- trigonal ordered Ga0.25Al0.75As0.5Sb0.5 (P3m1): GGA-PBEsol c44 25.78 GPa, VRH Poisson's ratio 0.277, Vickers hardness (empirical model) 4.689 GPa, polycrystalline longitudinal elastic wave velocity vl 4.808 km s⁻¹, transverse acoustic velocity vT in polycrystalline form 2.668 km s⁻¹, Debye temperature from elastic constants 299.1 K